We ran DFT (PBEsol) on NaInSb (P1) and found that its V/N is 30.4 Å³ per atom.
When V2WMo2 (R-3m, #166) is calculated with r2SCAN+rVV10, the D(E) averaged from about 0.2 eV below to about 0.2 eV above EF is 0.549 states/eV per atom.
When WRe2S2Se4 (P3m1) is calculated with rev-vdW-DF2, the V/N is 19.6 Å³ per atom.
When HfZrTiTe6 (Cm, #8) (uniaxial ε_[010] = +2%, ε⊥ = 0) is calculated with v2-sregTM, the calculated bandgap energy is 0.00 eV.